Crystal & Symmetry & Case & measured & Method & Remark & Result \\
\hline
Co$_2$IrPd & P2$_1$/m & - & - & vdW-DF-C09 & - & net spin moment 0.98 Bohr magnetons per atom \\
CoFe$_3$Zr$_2$ & P6$_3$/mmc & - & - & MACE-MPA-0 (machine-learned potential) & - & mean atomic volume 14.5 Å³/atom \\
scheelite AsGdO$_4$ & - & with the lattice vectors of GdTaO$_4$ & - & HSE12 & doubtful & harmonic mean of the directional hole effective masses 1.938 m_0 \\
tetragonal SiS2 & I-42d & +3.6% shear strain between [110] and [001] & - & HSE06 & - & mean distance to the closest neighbouring atom 2.133 angstrom; shortest bond length from S to its first coordination sphere 2.130 angstrom; maximum distance from S to its first-shell neighbors 2.141 angstrom \\
AtI$_3$Si & Pmn2$_1$ & at a pressure of 6 GPa & - & HSE06+D3 & - & calculated minimum vertical band gap 1.972 eV; harmonic mean of the directional hole effective masses 0.591 m_0 \\
Al$_5$As$_4$Bi & I$\bar{4}$ & - & - & HLE16 & - & ⟨ε$_∞$⟩ 8.956; orientationally averaged refractive index in the long-wavelength limit 2.993 \\
Cd3STe2 & Imm2 & -1% biaxial strain in the (001) plane & - & PBEsol & - & mean atomic volume 30.3 Å³/atom \\
R-Nb2O5 & C2/m & +2.4% uniaxial strain along [001] & Nb2O5 (α): electron mass = 4 m_e (oxygen-deficient, n-type, Seebeck effect) & HSE06 & - & conduction-band effective mass 0.74 m_0 \\